{"formula": "W", "case": "(001) film, about 8 Å thick, with Mo for the outermost W", "xc": "RPBE", "electronic DOS in a window of about ±0.2 eV centered on the Fermi energy [states/eV per atom]": 0.802}
{"formula": "RuNi2Al3", "sg": "Cmmm", "case": "(100) surface, 6.1 Å film", "xc": "r²SCAN", "electronic DOS in a window of about ±0.2 eV centered on the Fermi energy [states/eV per atom]": 0.589}
{"formula": "ordered Hf0.5Ti0.5Si", "sg": "P21/m, No. 11", "xc": "GGA-PBE", "electronic DOS in a window of about ±0.2 eV centered on the Fermi energy [states/eV per atom]": 0.285}
{"formula": "Hf2NP", "sg": "R-3m, No. 166", "case": "(11-20)-oriented surface, 6.8 Å thick", "xc": "GGA-PBE", "electronic DOS in a window of about ±0.2 eV centered on the Fermi energy [states/eV per atom]": 0.405}
{"formula": "CdPt2Sr2", "sg": "Immm, No. 71", "case": "(100)-oriented surface, 9.1 Å thick", "xc": "GGA-PBEsol", "remark": "doubtful", "electronic DOS in a window of about ±0.2 eV centered on the Fermi energy [states/eV per atom]": 0.446}
{"formula": "TiSnSe4", "sg": "P2/m", "xc": "r²SCAN", "electronic DOS in a window of about ±0.2 eV centered on the Fermi energy [states/eV per atom]": 0.241}
{"formula": "N3TiVZr", "sg": "P3m1, No. 156", "case": "(11-20)-oriented surface, 4.6 Å thick", "xc": "GGA-PBE", "electronic DOS in a window of about ±0.2 eV centered on the Fermi energy [states/eV per atom]": 0.698}
{"formula": "MnP-type NiSi", "xc": "GGA-PBE", "electronic DOS in a window of about ±0.2 eV centered on the Fermi energy [states/eV per atom]": 0.288}
{"formula": "hcp Re", "case": "(11-20)-oriented surface, 9.7 Å thick", "xc": "GGA-PBE", "electronic DOS in a window of about ±0.2 eV centered on the Fermi energy [states/eV per atom]": 0.710}
{"formula": "In", "sg": "I-43d", "case": "(001) surface, 3.9 Å film", "xc": "GGA-PBEsol", "electronic DOS in a window of about ±0.2 eV centered on the Fermi energy [states/eV per atom]": 1.016}
{"formula": "hcp Mn", "sg": "P63/mmc", "xc": "r²SCAN", "electronic DOS in a window of about ±0.2 eV centered on the Fermi energy [states/eV per atom]": 1.331, "average Fermi velocity [10⁵ m/s]": 3.179}
{"formula": "Co2NiSi6", "sg": "Immm", "case": "(100) surface, 5.7 Å film", "xc": "LDA", "electronic DOS in a window of about ±0.2 eV centered on the Fermi energy [states/eV per atom]": 0.504}
{"formula": "HfTaTe4", "sg": "P2/m, No. 10", "xc": "LDA", "remark": "doubtful", "electronic DOS in a window of about ±0.2 eV centered on the Fermi energy [states/eV per atom]": 0.541}
{"formula": "4H-Ag", "sg": "P63/mmc, No. 194", "xc": "SCC-DFTB (tight binding)", "electronic DOS in a window of about ±0.2 eV centered on the Fermi energy [states/eV per atom]": 0.339, "average Fermi velocity [10⁵ m/s]": 11.52}
{"formula": "CoFeMn2", "sg": "Immm, No. 71", "xc": "GGA-PBEsol", "electronic DOS in a window of about ±0.2 eV centered on the Fermi energy [states/eV per atom]": 1.362, "average Fermi velocity [10⁵ m/s]": 2.288, "electron spin polarization in an energy window around E_F [%]": 33.80, "largest local magnetic moment (spin contribution) [μ_B]": 2.127}
{"formula": "Al2CoNi", "sg": "P21, No. 4", "case": "(001)-oriented surface, 13.7 Å thick", "xc": "r²SCAN", "electronic DOS in a window of about ±0.2 eV centered on the Fermi energy [states/eV per atom]": 0.637}
{"formula": "BFeNi", "sg": "Ima2, No. 46", "case": "(010)-oriented surface, 10.0 Å thick", "xc": "r²SCAN", "electronic DOS in a window of about ±0.2 eV centered on the Fermi energy [states/eV per atom]": 0.460, "electron spin polarization in an energy window around E_F [%]": -52.23, "largest local magnetic moment (spin contribution) [μ_B]": 2.766}
{"formula": "CMoNTa", "sg": "P-6m2, No. 187", "case": "(11-20)-oriented surface, 9.0 Å thick", "xc": "r²SCAN", "electronic DOS in a window of about ±0.2 eV centered on the Fermi energy [states/eV per atom]": 0.484}
{"formula": "MnFe2Co", "sg": "P3m1", "case": "(11-20) surface, 3.7 Å film", "xc": "GGA-PBE", "remark": "doubtful: the cells may differ in a second way, such as a distortion that only some of them made, so their differences needn't come from the stated change", "electronic DOS in a window of about ±0.2 eV centered on the Fermi energy [states/eV per atom]": 2.232}
{"formula": "AlSc2", "case": "(10-10) film, thickness ≈ 13 Å, Mg substituted for the outermost Sc", "xc": "GGA-PBEsol", "electronic DOS in a window of about ±0.2 eV centered on the Fermi energy [states/eV per atom]": 1.054}
{"formula": "B2 AlCo", "sg": "Pm-3m, No. 221", "xc": "GGA-PBE", "electronic DOS in a window of about ±0.2 eV centered on the Fermi energy [states/eV per atom]": 0.409}
{"formula": "Ni3Te2", "sg": "P21/m, No. 11", "case": "(100)-oriented surface, 12.2 Å thick", "xc": "LDA", "electronic DOS in a window of about ±0.2 eV centered on the Fermi energy [states/eV per atom]": 1.006}
{"formula": "AgCuO2", "sg": "C2/m", "xc": "GGA-PBE", "electronic DOS in a window of about ±0.2 eV centered on the Fermi energy [states/eV per atom]": 0.379, "average Fermi velocity [10⁵ m/s]": 2.029}
{"formula": "antifluorite BBe2", "case": "(111)-oriented surface, 13.2 Å thick", "xc": "GGA-PBE", "electronic DOS in a window of about ±0.2 eV centered on the Fermi energy [states/eV per atom]": 0.382}
{"formula": "FeSi-type AlPt", "case": "(001)-oriented surface, 9.8 Å thick", "xc": "WC", "electronic DOS in a window of about ±0.2 eV centered on the Fermi energy [states/eV per atom]": 0.297}
{"formula": "FeRh", "case": "(110) film, thickness ≈ 10 Å", "xc": "revPBE", "electronic DOS in a window of about ±0.2 eV centered on the Fermi energy [states/eV per atom]": 0.847, "electron spin polarization in an energy window around E_F [%]": -59.21, "largest local magnetic moment (spin contribution) [μ_B]": 3.175}
{"formula": "MoN2Ti", "sg": "P-3m1, No. 164", "case": "(10-10)-oriented surface, 7.4 Å thick", "xc": "LDA", "electronic DOS in a window of about ±0.2 eV centered on the Fermi energy [states/eV per atom]": 0.571}
{"formula": "Al3Lu", "sg": "P63/mmc, No. 194", "case": "(0001)-oriented surface, 9.2 Å thick", "xc": "r2SCAN+rVV10", "electronic DOS in a window of about ±0.2 eV centered on the Fermi energy [states/eV per atom]": 0.613}
{"formula": "SiTi", "case": "(010) film, thickness ≈ 9 Å, Cu substituted for the outermost Si", "xc": "r²SCAN", "electronic DOS in a window of about ±0.2 eV centered on the Fermi energy [states/eV per atom]": 0.862}
{"formula": "NiPdSi2", "sg": "P21/m, No. 11", "case": "(010)-oriented surface, 3.4 Å thick", "xc": "GGA-PBE", "remark": "doubtful", "electronic DOS in a window of about ±0.2 eV centered on the Fermi energy [states/eV per atom]": 0.522}
{"formula": "LaAu2Sn", "sg": "Fm-3m", "xc": "GGA-PBE", "electronic DOS in a window of about ±0.2 eV centered on the Fermi energy [states/eV per atom]": 0.428, "average Fermi velocity [10⁵ m/s]": 8.322}
{"formula": "hcp Ir", "sg": "P63/mmc, No. 194", "case": "(10-10)-oriented surface, 14.3 Å thick", "xc": "WC", "electronic DOS in a window of about ±0.2 eV centered on the Fermi energy [states/eV per atom]": 1.377}